First-principles data

Within optB88-vdW//rev-vdW-DF2, the reaction Ru(C2H5)Cp(CO)2* → Ru(C2H5)(CO)2* + (Cp)* on Ru(0001) precovered with 7.5 CO per nm² (surface cell area 1.59 nm²) (remark: the same calculation in rev-vdW-DF2 missed its lab check on clean surfaces' barriers; DFT didn't follow the whole path; the clean surface's value is doubtful; it binds differently on the clean surface) is found to have a TS energy shift, covered minus clean surface, gas-referenced of 1.67 eV.